DFT results

[r2SCAN+rVV10] face-centered cubic Th(110) covered by tetragonal MnIr(110): work of separation = 3.54 J m⁻², shortest nearest-neighbour distance across the interface = 2.65 Å, ΔΦ (MnIr relative to Th) = 1.76 eV
[r2SCAN+rVV10] tetragonal CdSnP2(110) covered by tetragonal ZnGeAs2(110): work of separation = 1.68 J m⁻², smallest atom-to-atom distance between the two slabs = 2.34 Å, interface dipole = 0.07 eV
[r2SCAN+rVV10] thortveitite-type In2Si2O7(110) covered by hexagonal NiSb(0001) (remark: this method failed a lab check: work of separation): work of separation = 1.79 J m⁻²
[r2SCAN+rVV10] P-3m1 SiTe2(01-11) on Pm-3m SrTiO3(100) (remark: this method failed a lab check: work of separation): work of separation = 0.46 J m⁻²
[r2SCAN+rVV10] Mo(110) on CoSi(001) (FeSi structure): work of separation = 4.63 J m⁻², interfacial work of adhesion (bounded above by 2γ of the metal) = 4.63 J m⁻², angle of contact = 68 degrees, equilibrium interfacial distance d0 = 2.03 Å
[a dielectric-dependent hybrid + spin-orbit coupling] β-Al0.5In0.25Ga1.25O3–β-AlIn0.5Ga0.5O3 heterointerface (substrate: β-AlIn0.5Ga0.5O3(001)) (remark: this method failed a lab check: barrier for holes): valence band offset Ev(β-Al0.5In0.25Ga1.25O3) − Ev(β-AlIn0.5Ga0.5O3) = 0.128 eV
[r2SCAN with hybrid band edges] amorphous Al0.8Hf0.2O1.6 on monolayer MoSe2 (remark: a learned potential made the glass; this method failed its lab check): conduction band offset Ec(Al0.8Hf0.2O1.6) − Ec(MoSe2) = 2.006 eV, valence band offset Ev(MoSe2) − Ev(Al0.8Hf0.2O1.6) = 3.273 eV
[HSE06 + spin-orbit coupling] ZnSe/Ge0.9375Sn0.0625 on Ge(110): valence band offset Ev(ZnSe) − Ev(Ge0.9375Sn0.0625) = -1.700 eV, calculated band gap of ZnSe = 2.319 eV, calculated band gap of Ge0.9375Sn0.0625 = 0.482 eV
[r2SCAN with hybrid band edges] a-SiZrO4/monolayer MoTe2 stack (remark: a learned potential made the glass; this method failed its lab check): conduction band offset Ec(SiZrO4) − Ec(MoTe2) = 1.732 eV, valence band offset Ev(MoTe2) − Ev(SiZrO4) = 4.203 eV
[r2SCAN+rVV10] tetragonal CuAlS2(110) covered by cubic Nb3Pt(110): shortest nearest-neighbour distance across the interface = 2.44 Å, interface dipole = -1.02 eV
[r2SCAN+rVV10] hexagonal MoSe2(0001) covered by 1T-PtTe2(0001): shortest nearest-neighbour distance across the interface = 3.58 Å, interface dipole = -0.06 eV
[r2SCAN+rVV10] tetragonal Ba2SnO4(001) covered by cubic CoAl2O4(100): work of separation = 1.71 J m⁻², shortest nearest-neighbour distance across the interface = 1.76 Å, interface dipole = 2.83 eV
[r2SCAN+rVV10 with HSE06 band edges] monoclinic Pd5B2(100)/monoclinic Nb2O5(100) interface (remark: this method failed a lab check: a barrier's change between two metals on one substrate): ΦBn = 0.28 eV, ΦBp = 3.83 eV
[r2SCAN+rVV10] tetragonal SrTiN2(001) covered by cubic YSb(100) (remark: this method failed a lab check: work of separation): work of separation = 0.50 J m⁻²
[r2SCAN with HSE06 band edges] W5Si3/N-terminated diamond(110) metal-semiconductor junction (remark: this method failed its lab check): ΦBn = 2.90 eV, ΦBp = 2.40 eV
[r2SCAN+rVV10 with HSE06 band edges] film of monoclinic ScTaO4(110) on cubic PbSe(110): valence band offset Ev(ScTaO4) − Ev(PbSe) = -3.55 eV
[dielectric-dependent PBE0] a-Ga0.9Lu0.1O1.5/4H-SiC stack (remark: a learned potential made the glass): calculated Eg,ins = 4.697 eV
[DFT-r2SCAN] a-La0.8Y0.2O1.29N0.14/GaN stack (remark: a learned potential made the glass): dielectric layer mass density = 5.742 g/cm³, electronic dielectric constant of the gate insulator = 4.535
[DFT-r2SCAN] PdGa5/Si(110) metal-semiconductor junction: energy per unit interface area = 0.57 J m⁻²
[r2SCAN+rVV10] rhombohedral RbYS2(10-14) covered by trigonal Cs2PtC2(10-10): work of separation = 0.22 J m⁻², shortest nearest-neighbour distance across the interface = 3.45 Å, interface dipole = -0.80 eV
[DFT-r2SCAN] Cl as an interstitial at the interface of Si0.5Ge0.5 on Si(110), 1.19×10¹⁴ per cm² (remark: the alloy is an ordered stand-in): solute segregation energy ΔE_seg referenced to a bulk-like site in Si = -0.19 eV, interface segregation energy with respect to a bulk-like site in Si0.5Ge0.5 = 0.02 eV, partition energy in Si0.5Ge0.5 relative to Si = -0.21 eV
[r2SCAN+rVV10] I41/amd Sn(101) on C2/m NbAs2(10-1): work of separation = 1.06 J m⁻², shortest nearest-neighbour distance across the interface = 2.70 Å, ΔΦ (Sn relative to NbAs2) = -1.03 eV
[r2SCAN+rVV10] Bi(0001) on TaB(111) (CrB structure): work of separation = 1.20 J m⁻², interfacial work of adhesion (bounded above by 2γ of the metal) = 0.62 J m⁻², angle of contact = 0 degrees, equilibrium interfacial distance d0 = 2.39 Å
[r2SCAN+rVV10] cubic LaPd3(111) covered by hcp Er(0001): work of separation = 3.13 J m⁻², shortest nearest-neighbour distance across the interface = 2.78 Å, ΔΦ (Er relative to LaPd3) = -0.12 eV